Simulation summary

Calculations on As substituting for Si at the Σ7 (321)[-111] symmetric tilt grain boundary in diamond-cubic Si (charge state +1, one solute atom per 1.66 nm²) with DFT-HSE06 (remark: not checked against measurements; no finite-size charge correction) yield a segregation energy at the most stable site, relative to a substitutional site in bulk Si (negative = favorable segregation) of -0.31 eV.